Simulation summary

Al2V2O7 (space group C2/c) was studied in r2SCAN+U shifted to the HSE06 gap, where its refractive index at long wavelengths equals 2.10, its electronic permittivity equals 4.41, its refractive index at 589 nm equals 2.32, its birefringence at long wavelengths equals 0.506, its birefringence at 589 nm equals 0.908 and its onset of direct absorption at 1 per μm equals 2.58 eV.
LaPSe4 (space group P21/m) was studied in r2SCAN+rVV10, where its mean Bader basin volume (La) equals 22.1 Å³, its mean Bader basin volume (P) equals 14.6 Å³ and its mean Bader basin volume (Se) equals 33.7 Å³.
Na4EuSi2Se6 (space group C2) was studied in r2SCAN+rVV10, where its electrons per atom (filled shells, Eu 5d) equals 1.3, its electrons per atom (filled shells, Eu 4f) equals 7.0, its band centre from the valence band top (filled shells, Eu 4f) equals -0.05 eV, its electrons per atom (filled shells, Si 3p) equals 2.4, its electrons per atom (filled shells, Se 4p) equals 4.8 and its band centre from the valence band top (filled shells, Se 4p) equals -3.85 eV.
Tl3NpPu2Te6 (space group C2/m) was studied in r2SCAN+rVV10 shifted to the HSE06 gap, where its refractive index at 589 nm (at 45° from b) equals 3.04, its refractive index at 589 nm (at 21° from c) equals 3.14 and its refractive index at 589 nm (at 44° from a) equals 3.30.
Hf2NbFe8Al (space group R3m) was studied in DFT-r2SCAN, where its resistivity times mean free path along worst axis equals 17.0 ×10⁻¹⁶ Ω m² and its spin polarisation of current equals 9 %.
Li2BaNpF8 (space group C2) was studied in r2SCAN+U, where its sizes of spin moments (with spin-orbit coupling, Np) equals 2.49 μB and its net spin moment (with spin-orbit coupling) equals 2.87 μB per formula unit.
Within r2SCAN+rVV10, C5H5AuClNO (space group P-1) is found to have an energy of formation of -0.16 eV per atom.
strontium aluminosilicate (SrAl2Si2O8) (space group P-3c1) was studied in DFT-r2SCAN, where its hole mass (in the ab plane) equals 5.2 m_e and its hole mass (along c) equals 1.6 m_e.
Pd4GeSe8 (space group R-3m) was studied in DFT-r2SCAN, where its volume equals 22.2 Å³ per atom.
Within DFT-r2SCAN, HoNiGe (space group Pnma) is found to have a shear modulus of 65.4 GPa, a Young's modulus of 165 GPa, a Poisson ratio of 0.26, a density of 9.50 g/cm³, a hydrostatic bulk modulus of 116 GPa and a universal anisotropy index of 0.20.
Within r2SCAN shifted to the HSE06 gap, ordered Rb0.5K0.5GaF4 (space group I-4) is found to have a refractive index at long wavelengths of 1.39, an electronic permittivity of 1.94, a refractive index at 589 nm of 1.40, a birefringence at long wavelengths of 0.004, a birefringence at 589 nm of 0.004 and a Abbe number of 96.
Within r2SCAN+rVV10, Rb2PbNpS4 (space group P2/m) is found to have a distance to the next valence band of its spin of 0.20 eV.
Cs2MgZnF6 (space group R-3m) was studied in DFT-r2SCAN, where its electron density of states mass equals 0.55 m_e, its effective density of conduction states at 300 K equals 1e+19 per cm³, its distance to the next conduction band equals 1.45 eV, its hole density of states mass equals 39 m_e, its effective density of valence states at 300 K equals 6.1e+21 per cm³ and its distance to the next valence band equals 0.00 eV.
Within r2SCAN+rVV10, C3H4Cl2N4O4 (space group Cc) is found to have a nearest neighbours (N–Cl) of 1.72 Å.
Within DFT-r2SCAN, Hf5NbC6 (space group C2/m) is found to have a shear modulus of 205 GPa, a Young's modulus of 487 GPa, a Poisson ratio of 0.19, a density of 11.9 g/cm³, a hydrostatic bulk modulus of 258 GPa and a universal anisotropy index of 0.01.
guanidinium hexafluorosilicate (SiC2N6H12F6) (space group C2/m) was studied in r2SCAN+rVV10, where its electrons per atom (filled shells, Si 3p) equals 0.6, its band centre from the valence band top (filled shells, Si 3p) equals -5.99 eV, its electrons per atom (filled shells, C 2p) equals 1.8, its band centre from the valence band top (filled shells, C 2p) equals -6.15 eV, its electrons per atom (filled shells, N 2p) equals 4.2 and its band centre from the valence band top (filled shells, N 2p) equals -4.94 eV.